First-principles data

Formula & Symmetry & Case & Functional & Mean outward shift of the defect site's first shell of neighbours [Å] & Largest shift of a host atom [Å] \\
\hline
cubic Si5Ge3 & P-43m, cubic & point defect Vac_Si^{×} (next to 4 Si), 32-site supercell & PBEsol & -0.250 & 0.250 \\
GaP & - & point defect P_Ga^{×}, 32-site supercell & PBEsol & 0.043 & 0.043 \\
trigonal InGa2PSb2 & P3m1, trigonal & point defect Vac_P^{×}, 24-site supercell & PBE & -0.140 & 0.980 \\
tetragonal Fe6PtNi & P4/mmm, tetragonal & point defect Vac_Ni^{×}, 32-site supercell & PBEsol & -0.080 & 0.086 \\
triclinic Pt4S4Se3Te & P1, triclinic & point defect S_Se^{×} (site 3 of 3), 24-site supercell & rev-vdW-DF2 & -0.037 & 0.093 \\
tetragonal La2Pt3Pd3 & P-4m2, tetragonal & point defect Vac_Pt^{×} (next to 4 La, 4 Pd and 4 Pt), 32-site supercell & LDA & -0.011 & 0.085 \\
rhombohedral Sc2InAlO6 & R3, rhombohedral & point defect Vac_O^{×} (site 2 of 2), 40-site supercell & r²SCAN & 0.000 & 0.314 \\
orthorhombic Ba3SnTi2O9 & Cmm2, orthorhombic & point defect Vac_O^{×} (next to 1 Sn and 1 Ti), 30-site supercell & PBEsol & -0.061 & 0.272 \\
TaWSi4 & Cmmm & neutral Si vacancy (next to 5 Si, 3 Ta and 2 W), 36-atom cell & r²SCAN & 0.006 & 0.088 \\
monoclinic VSnTe4 & P2/m, monoclinic & point defect Va_Sn^{×}, 24-site supercell & rVV10 & -0.271 & 0.610 \\
sulvanite Cu3NbS4 & P-43m, cubic & point defect Vac_Cu^{×}, 32-site supercell & PBEsol & 0.103 & 0.104 \\
trigonal InGaNAs & P3m1, trigonal & point defect In_Ga^{×}, 36-site supercell & PBEsol & 0.214 & 0.215 \\